formula	space group	system	functional	remark	computed Eg (direct) [eV]	measured
2H delafossite copper aluminum oxide	-	-	GW (G0W0@PBEsol)	-	3.511	-
Ge3Si3N8	C2	+0.75% equibiaxial strain in (010)	DFT-PBE	-	2.667	-
MoSeTe	R3m	(0001)-plane biaxial strain: +2%, cell clamped out of plane	HSE06@PBE	-	1.594	-
CuAu-ordered AlGaN2	-	-0.5% equibiaxial strain in (110)	PBE+D3	-	2.673	-
cuprous oxide	Pn-3m	-	DFT (r2SCAN)	-	0.771	band gap = 2.2 eV (direct)
B3 aluminum phosphide	-	-	GW (G0W0@PBE)	-	4.207	smallest direct gap = 3.6 eV (298 K)
WTiLi2O6	Pmm2	-	DFT-PBE	-	1.986	-
tungsten diselenide	-	two-dimensional structure	hybrid DFT (HSE06)	-	2.011	-
lutetium scandate	R3m	lattice parameters set to InScO3 values	DFT-PBE	-	3.372	-
Ti3SrBa2O9	Cmmm	+1.6% axial strain along [100] at fixed cross-section	DFT-PBEsol	-	1.909	-
AlGa2In3Sb6	P3m1	-	hybrid DFT (HSE06)	doubtful: the step to a band edge, which was taken from another method's bands, may not hold here	0.164	-
InRbBr4	P21/c	-	HSE06@PBE	-	3.055	-